## PtSe2Tl2 (space group Pbam)
r2SCAN+rVV10 results
magnetization M: 0.00 Bohr magnetons per atom

## IInS3Ta (space group Pc)
r2SCAN+rVV10 results
average volume per atom: 27.9 A^3/atom

## B10Nb2Tb3 (space group P6/mmm), no spin
GGA-PBE results
average volume per atom: 10.8 A^3/atom

## NaCaAgC4 (space group R3m)
r²SCAN results
calculated Eg: 2.82 eV

## Li2MnSeTe (space group R3m)
HSE results
calculated Eg: 2.79 eV

## AlLuRh (space group Pnma)
r²SCAN results
magnetization M: 0.00 Bohr magnetons per atom

## I3NbO (space group P-421m)
HSE results
calculated Eg (direct): 1.42 eV

## Br7Cs2Tl5 (space group R-3m)
DD-RSH-CAM with spin-orbit coupling results
calculated Eg: 3.69 eV

## B2GdPt8Sr (space group P6/mmm)
r²SCAN results
formation enthalpy: -0.76 eV/atom

## O4PaSi (space group I41/amd)
r²SCAN results
largest atomic magnetic moment: 0.82 Bohr magnetons
Js: 0.00 T
energy by which FM order is favored over the best competing order: -3 meV per magnetic atom

## CsLaTe3Yb (space group Cmcm)
GGA-PBE results
ρ_calc: 5.09 g/cm³
energy above the lowest-energy combination of other phases: 130 meV/atom
crystal binding energy relative to isolated atoms: 3.70 eV/atom

## AcCaO6V2 (space group Pmn21)
r²SCAN results
ρ_calc: 6.62 g/cm³
energy above the lowest-energy combination of other phases: -6 meV/atom
crystal binding energy relative to isolated atoms: 6.36 eV/atom
density of states at the Fermi energy: 0.18 per eV per atom

## AuILa (space group P-3m1)
vdW-DF-cx results
formation enthalpy: -1.08 eV/atom

## half-Heusler NiSbTm
GGA-PBE results
remark: 4f moments left out
magnetization M: 0.00 Bohr magnetons per atom

## BKO4Si (space group P31c)
HSE results
calculated Eg (direct): 7.31 eV

## CdCsI3 (space group C2/m)
HSE results
average volume per atom: 59.0 A^3/atom